Calculated properties

La6CdInC2 (space group P4/mmm, No. 123) / AM05 / average volume per atom: 27.9 Å³ per atom